DFT results

At the the RPA on formation and cohesion (on r²SCAN's orbitals) level, Pt11In5 (space group P2/m) shows a cohesive energy by the RPA of 5.09 eV per atom.